First-principles data

[r2SCAN+rVV10] GeI₂O₆F₂ (P2₁): mean atomic volume = 13.2 Å³/atom
[DFT-r2SCAN] yttrium copper carbide (YCuC) (C2/m): mean atomic volume = 15.3 Å³/atom
[DFT-r2SCAN] YNi₂Rh₃ intermetallic (P6/mmm): mean atomic volume = 15.3 Å³/atom
[DFT-r2SCAN] lanthanum yttrium gallium oxide (La₂YGaO) (P4/mmm): mean atomic volume = 23.8 Å³/atom
[DFT-r2SCAN] Cs₂AgP₂O₇ (Cc): mean atomic volume = 19.7 Å³/atom
[DFT-r2SCAN] strontium silver copper fluoride (SrAg₂CuF₆) (P2₁/c): mean atomic volume = 14.7 Å³/atom
[DFT-r2SCAN] CaLa₃Ni₁₄ intermetallic (R3m): mean atomic volume = 14.5 Å³/atom
[DFT-r2SCAN] Zr₂RuAu intermetallic (P4/mmm): mean atomic volume = 18.6 Å³/atom